Simulation summary

PBE0@PBE gives a sheet of BiSbTe3 (-1% biaxial strain in its plane) (remark: doubtful) an electron affinity of 3.65 eV. PBEsol predicts that a 2D sheet of MoSeTe (in-plane ε<sub>xx</sub> = ε<sub>yy</sub> = +3.6%) has an electron affinity of 4.23 eV. LDA predicts that a sheet of InTe (-2% biaxial strain in its plane) has an electron affinity of 3.90 eV. PBE+D3 predicts that a 2D sheet of Bi<sub>2</sub>Br<sub>2</sub>ClI<sub>3</sub> (remark: doubtful) has an electron affinity of 4.00 eV.